crystal, symmetry, system, measured, functional, result
orthorhombic InTiIrO5, P212121, -, -, r2SCAN+U, mass per unit volume 8.37 g/cm3; energy above the convex hull of competing phases 112 meV/atom
hexagonal BaFeSn, P63/mmc, -, -, r2SCAN meta-GGA, mass per unit volume 5.41 g/cm3; energy above the convex hull of competing phases 405 meV/atom; energy of cohesion 3.48 eV atom⁻¹; N(EF) 0.12 per eV per atom
tetragonal Pd2Au2MoTe5, P4/mmm, -, -, r2SCAN+rVV10, mass per unit volume 9.76 g/cm3; energy above the convex hull of competing phases 291 meV/atom; energy of cohesion 3.48 eV atom⁻¹; N(EF) 0.61 per eV per atom
monoclinic Mg2ScV3N6, C2/m, -, -, r2SCAN meta-GGA, mass per unit volume 4.84 g/cm3; energy above the convex hull of competing phases 41 meV/atom; energy of cohesion 5.54 eV atom⁻¹; N(EF) 0.22 per eV per atom
orthorhombic La3ScS6, Pmc21, spin polarization neglected, -, r2SCAN+rVV10, mass per unit volume 4.68 g/cm3; energy of cohesion 5.99 eV atom⁻¹
Hf3Tc4Zn, Im-3m, -, -, r2SCAN meta-GGA, mass per unit volume 12.59 g/cm3; energy above the convex hull of competing phases 160 meV/atom; energy of cohesion 5.96 eV atom⁻¹; N(EF) 0.86 per eV per atom
Cu8Bi, P-1, -, -, r2SCAN meta-GGA, mass per unit volume 9.29 g/cm3; energy above the convex hull of competing phases 26 meV/atom; energy of cohesion 3.69 eV atom⁻¹; N(EF) 0.31 per eV per atom
rhombohedral chromium diboride, R-3m, -, CrB2 (P6/mmm): density 5.22 g/cm³ (pycnometry), r2SCAN meta-GGA, mass per unit volume 5.23 g/cm3; energy above the convex hull of competing phases 19 meV/atom; energy of cohesion 5.62 eV atom⁻¹; N(EF) 0.33 per eV per atom
orthorhombic Cd2BeO3, Pca21, -, -, r2SCAN meta-GGA, mass per unit volume 7.04 g/cm3; energy of cohesion 4.19 eV atom⁻¹
monoclinic Mn2MoO6, Cm, -, -, r2SCAN+U, mass per unit volume 4.12 g/cm3; energy above the convex hull of competing phases 167 meV/atom
BaTeO2(SO4), P21, -, -, r2SCAN meta-GGA, mass per unit volume 4.56 g/cm3; energy above the convex hull of competing phases 67 meV/atom; energy of cohesion 4.62 eV atom⁻¹
orthorhombic Cu2HgSiTe4, Pmn21, spin polarization neglected, "Cu2HgSiTe4 (stannite, I-42m): density 6.551 g/cm³ (300 K, X-ray)", r2SCAN+rVV10, mass per unit volume 6.52 g/cm3; energy of cohesion 3.08 eV atom⁻¹
ZnTe, R-3, -, "ZnTe (F-43m): density 5.636 g/cm³ (300 K), cohesive energy 2.28 eV per atom (printed per chemical bond, four bonds per atom pair)", r2SCAN+rVV10, mass per unit volume 4.70 g/cm3; energy above the convex hull of competing phases 284 meV/atom; energy of cohesion 2.34 eV atom⁻¹
CaLa2IrO6, P21/m, -, -, r2SCAN meta-GGA, mass per unit volume 6.73 g/cm3; energy above the convex hull of competing phases 63 meV/atom; energy of cohesion 6.16 eV atom⁻¹; N(EF) 0.11 per eV per atom
orthorhombic Ba3IrO5, Pnnm, -, -, r2SCAN meta-GGA, mass per unit volume 7.57 g/cm3; energy above the convex hull of competing phases -1 meV/atom; energy of cohesion 5.34 eV atom⁻¹; N(EF) 0.21 per eV per atom
Hg3BeS4, P1, -, -, r2SCAN+rVV10, mass per unit volume 7.23 g/cm3; energy above the convex hull of competing phases 77 meV/atom; energy of cohesion 2.72 eV atom⁻¹